Calculated properties

According to ωB97M-V/SMD//B3LYP-D4, the third transition state in the aqueous cleavage of the Si-Si bond of SiF-Si at a corner of a ten-atom cage cut from silicon and capped with H, as on a (111) face (a cluster model of silicon) by OH⁻ (3 further explicit waters, etchant at 1 mol/L, associative path; at this point: H transfer) has an IAO charge on the central Si atom of 1.14 e and a net atomic charge of the leaving Si from IAO population analysis of -0.14 e.

At the ωB97M-V/SMD//B3LYP-D4 level, the third transition state in the aqueous cleavage of the Si-C bond of Si(OH)3-CH2SiH3 (a cluster model of SiC or SiCO) by acid hydrolysis with H3O⁺ (3 further explicit waters, etchant at 1 mol/L, dissociative path; at this point: H transfer) shows an IAO charge on the central Si atom of 1.90 e and a net atomic charge of the leaving C from IAO population analysis of -0.89 e.

According to ωB97M-V/SMD//B3LYP-D4, the second transition state in the aqueous cleavage of the Si-C bond of Si(OH)3-CH3 (a cluster model of a low-k organosilicate) by H3PO4 (3 further explicit waters, etchant at 1 mol/L, dissociative path; at this point: Si-O forms and 4 H transfers) has an IAO charge on the central Si atom of 1.95 e, a net atomic charge of the leaving C from IAO population analysis of -0.67 e and a Wiberg index of the developing Si···O bond of 0.04.

According to ωB97M-V/SMD//B3LYP-D4, the third intermediate in the aqueous cleavage of the Si-Si bond of SiH2F-SiH3 (a cluster model of silicon) by F⁻ (3 further explicit waters, etchant at 1 mol/L, associative path; at this point: with the bond broken and a new group on the center) has an IAO charge on the central Si atom of 1.46 e, a net atomic charge of the leaving Si from IAO population analysis of -0.28 e and a Wiberg index of the Si–O bond just formed of 0.39.

According to ωB97M-V/SMD//B3LYP-D4, the SiH(GeH3)2-GeH3 cluster model of SiGe in the second intermediate state of silicon–germanium bond scission by HF2⁻ in water (3 further explicit waters, etchant at 1 mol/L, associative path; at this point: with the bond broken and a new group on the center) has an IAO charge on the central Si atom of 0.80 e, a net atomic charge of the leaving Ge from IAO population analysis of -0.39 e and a Wiberg index of the Si–F bond just formed of 0.57.

At the ωB97M-V/SMD//B3LYP-D4 level, the second intermediate in the aqueous cleavage of the Si-C bond of Si(CH2SiH3)(OH)2-CH2SiH3 (a cluster model of SiC or SiCO) by HF (3 further explicit waters, etchant at 1 mol/L, dissociative path; at this point: with the bond broken and nothing in its place) shows an IAO charge on the central Si atom of 1.73 e and a net atomic charge of the leaving C from IAO population analysis of -0.89 e.

According to ωB97M-V/SMD//B3LYP-D4, the second intermediate in the aqueous cleavage of the Si-Ge bond of SiH(GeH3)F-GeH3 (a cluster model of SiGe) by water (3 further explicit waters, in pure water, associative path; at this point: with the bond broken and a new group on the center) has an IAO charge on the central Si atom of 1.31 e, a net atomic charge of the leaving Ge from IAO population analysis of -0.33 e and a Wiberg index of the Si–O bond just formed of 0.77.

At the ωB97M-V/SMD//B3LYP-D4 level, the second intermediate in the aqueous cleavage of the Si-H bond of Si(OH)2F-H by OH⁻ (3 further explicit waters, etchant at 1 mol/L, associative path; at this point: with the bond broken and a new group on the center) shows an IAO charge on the central Si atom of 1.99 e and a net atomic charge of the leaving H from IAO population analysis of -0.53 e.

At the ωB97M-V/SMD//B3LYP-D4 level, the second intermediate in the aqueous cleavage of the Si-Ge bond of Si(OH)3-GeH3 (a cluster model of SiGe) by HF (3 further explicit waters, etchant at 1 mol/L, associative path; at this point: with the bond broken and a new group on the center) shows an IAO charge on the central Si atom of 2.01 e, a net atomic charge of the leaving Ge from IAO population analysis of -0.29 e and a Wiberg index of the Si–F bond just formed of 0.62.

According to ωB97M-V/SMD//B3LYP-D4, the third transition state in the aqueous cleavage of the Si-H bond of Si(OH)3-H by OH⁻ (3 further explicit waters, etchant at 1 mol/L, associative path; at this point: H transfer) has an IAO charge on the central Si atom of 1.90 e and a net atomic charge of the leaving H from IAO population analysis of -0.41 e.

At the ωB97M-V/SMD//B3LYP-D4 level, the fourth transition state in the aqueous cleavage of the Si-Si bond of Si(OH)3-SiH2OH (a cluster model of silicon) by water (3 further explicit waters, in pure water, associative path; at this point: 3 H transfers) shows an IAO charge on the central Si atom of 1.92 e and a net atomic charge of the leaving Si from IAO population analysis of 0.35 e.

At the ωB97M-V/SMD//B3LYP-D4 level, the second intermediate in the aqueous cleavage of the Si-Si bond of SiH2F-SiH3 (a cluster model of silicon) by OH⁻ (3 further explicit waters, etchant at 1 mol/L, associative path; at this point: with the bond broken and a new group on the center) shows an IAO charge on the central Si atom of 1.43 e, a net atomic charge of the leaving Si from IAO population analysis of -0.20 e and a Wiberg index of the Si–O bond just formed of 0.83.

According to ωB97M-V/SMD//B3LYP-D4, the fourth transition state in the aqueous cleavage of the Si-Sn bond of SiH2(OH)-SnH3 (a cluster model of SiGeSn) by HF2⁻ (3 further explicit waters, etchant at 1 mol/L, direct path with no adduct; at this point: 2 H transfers) has an IAO charge on the central Si atom of 1.46 e and a net atomic charge of the leaving Sn from IAO population analysis of 0.13 e.

At the ωB97M-V/SMD//B3LYP-D4 level, the third intermediate in the aqueous cleavage of the Si-Sn bond of SiH3-SnH3 (a cluster model of SiGeSn) by HF2⁻ (3 further explicit waters, etchant at 1 mol/L, associative path; at this point: with the bond broken and a new group on the center) shows an IAO charge on the central Si atom of 1.10 e and a net atomic charge of the leaving Sn from IAO population analysis of -0.19 e.

According to ωB97M-V/SMD//B3LYP-D4, the fourth transition state in the aqueous cleavage of the Si-Ge bond of SiH2(GeH3)-GeH3 (a cluster model of SiGe) by HF2⁻ (3 further explicit waters, etchant at 1 mol/L, associative path; at this point: 2 H transfers) has an IAO charge on the central Si atom of 1.01 e and a net atomic charge of the leaving Ge from IAO population analysis of -0.29 e.

According to ωB97M-V/SMD//B3LYP-D4, TS3 for Si–Ge bond cleavage in SiH2(OH)-Ge(GeH3)3 (SiGe cluster model) by aqueous HF2⁻ (3 further explicit waters, etchant at 1 mol/L, associative path; at this point: H transfer) has an IAO charge on the central Si atom of 1.44 e and a net atomic charge of the leaving Ge from IAO population analysis of -0.32 e.